Compound & Space group & Theory & Result \\
\hline
Ba2RhCu & #194 & r2SCAN with the coupling to phonons & γ (r2SCAN, with SOC correction if any) 3.28 mJ/(mol K²) \\
ZrIn & #123 & r2SCAN with the coupling to phonons & γ (r2SCAN, with SOC correction if any) 3.61 mJ/(mol K²) \\
HfTiC2 & #166 & Eliashberg theory (on r2SCAN's linear response, with PBEsol's spin-orbit correction) & γ (r2SCAN, with SOC correction if any) 1.34 mJ/(mol K²); superconducting transition temperature from anisotropic Eliashberg theory in r2SCAN, including any correction for spin-orbit coupling 0.0 K; electron-phonon coupling parameter λ_el-ph 0.21; superconducting T_c within the isotropic approximation to Eliashberg theory 0.0 K; λ⟨ω²⟩ (r2SCAN, with any SOC correction) 582 meV²; Allen-Dynes logarithmic average frequency ω_ln (r2SCAN, any SOC correction included) 42.6 meV \\
Sc5AsTe5 & #12 & Eliashberg theory (on r2SCAN's linear response, with PBEsol's spin-orbit correction) & γ (r2SCAN, with SOC correction if any) 13.72 mJ/(mol K²); superconducting transition temperature from anisotropic Eliashberg theory in r2SCAN, including any correction for spin-orbit coupling 0.0 K; λ_ep (r2SCAN, with any SOC correction) 0.24; T_c from the isotropic Eliashberg equations using r2SCAN with any SOC correction applied 0.0 K; λ⟨ω²⟩ 88.8 meV²; Allen-Dynes logarithmic average frequency ω_ln (r2SCAN, any SOC correction included) 15.8 meV \\
CaRu2As2 & #139 & r2SCAN with the coupling to phonons & γ (r2SCAN, with SOC correction if any) 4.04 mJ/(mol K²) \\
Na7Cd & #225 & r2SCAN with the coupling to phonons & γ (r2SCAN, with SOC correction if any) 13.19 mJ/(mol K²) \\
cubic Ti2C & - & r2SCAN with the coupling to phonons & γ (r2SCAN, with SOC correction if any) 3.22 mJ/(mol K²) \\
W3B2 & P4/mbm & Eliashberg theory (on r2SCAN's linear response, with PBEsol's spin-orbit correction) & γ (r2SCAN, with SOC correction if any) 8.66 mJ/(mol K²); superconducting transition temperature from anisotropic Eliashberg theory in r2SCAN, including any correction for spin-orbit coupling 7.2 K; electron-phonon coupling parameter λ_el-ph 0.75; T_c from the isotropic Eliashberg equations using r2SCAN with any SOC correction applied 7.0 K; r2SCAN Fermi-surface spread of the superconducting gap Δ_k, including any spin-orbit correction 22 %; clean-limit London penetration depth (r2SCAN, with any spin-orbit correction) 46 nm \\
ScHf4N5 & #166 & Eliashberg theory (on r2SCAN's linear response, with PBEsol's spin-orbit correction) & γ (r2SCAN, with SOC correction if any) 10.68 mJ/(mol K²); superconducting transition temperature from anisotropic Eliashberg theory in r2SCAN, including any correction for spin-orbit coupling 8.5 K; electron-phonon coupling parameter λ_el-ph 0.73; superconducting T_c within the isotropic approximation to Eliashberg theory 7.9 K; r2SCAN Fermi-surface spread of the superconducting gap Δ_k, including any spin-orbit correction 42 %; clean-limit London penetration depth (r2SCAN, with any spin-orbit correction) 35 nm \\
KBa2Nb3O9 & #164 & r2SCAN with the coupling to phonons & γ (r2SCAN, with SOC correction if any) 8.44 mJ/(mol K²) \\
Sc5Sn3 & #193 & Eliashberg theory (on r2SCAN's linear response, with PBEsol's spin-orbit correction) & γ (r2SCAN, with SOC correction if any) 15.05 mJ/(mol K²); superconducting transition temperature from anisotropic Eliashberg theory in r2SCAN, including any correction for spin-orbit coupling 0.0 K; electron-phonon coupling parameter λ_el-ph 0.19; T_c from the isotropic Eliashberg equations using r2SCAN with any SOC correction applied 0.0 K; λ⟨ω²⟩ (r2SCAN, with any SOC correction) 86 meV²; ω_log 18.0 meV \\
Sn4P3 & R-3m & Eliashberg theory (on r2SCAN's linear response, with PBEsol's spin-orbit correction) & γ (r2SCAN, with SOC correction if any) 6.67 mJ/(mol K²); superconducting transition temperature from anisotropic Eliashberg theory in r2SCAN, including any correction for spin-orbit coupling 0.9 K; electron-phonon coupling parameter λ_el-ph 0.47; superconducting T_c within the isotropic approximation to Eliashberg theory 0.8 K; clean-limit London penetration depth (r2SCAN, with any spin-orbit correction) 51 nm; ξ_clean (r²SCAN, incl. spin-orbit coupling correction, if any) 985 nm \\
Ho2Ga3Si & #25 & r2SCAN with the coupling to phonons & γ (r2SCAN, with SOC correction if any) 6.49 mJ/(mol K²) \\
PdAs3 & Im-3 & r2SCAN with the coupling to phonons & γ (r2SCAN, with SOC correction if any) 9.35 mJ/(mol K²) \\
Sc2Rh3Au3 & #47 & Eliashberg theory (on r2SCAN's linear response, with PBEsol's spin-orbit correction) & γ (r2SCAN, with SOC correction if any) 21.15 mJ/(mol K²); superconducting transition temperature from anisotropic Eliashberg theory in r2SCAN, including any correction for spin-orbit coupling 0.0 K; λ_ep (r2SCAN, with any SOC correction) 0.33; T_c from the isotropic Eliashberg equations using r2SCAN with any SOC correction applied 0.0 K; λ⟨ω²⟩ 89.8 meV²; Allen-Dynes logarithmic average frequency ω_ln (r2SCAN, any SOC correction included) 14.5 meV \\
HfVB4 & #191 & Eliashberg theory (on r2SCAN's linear response, with PBEsol's spin-orbit correction) & γ (r2SCAN, with SOC correction if any) 5.71 mJ/(mol K²); superconducting transition temperature from anisotropic Eliashberg theory in r2SCAN, including any correction for spin-orbit coupling 0.3 K; electron-phonon coupling parameter λ_el-ph 0.35; T_c from the isotropic Eliashberg equations using r2SCAN with any SOC correction applied 0.2 K; clean-limit London penetration depth (r2SCAN, with any spin-orbit correction) 40 nm; ξ_clean (r²SCAN, incl. spin-orbit coupling correction, if any) 3090 nm \\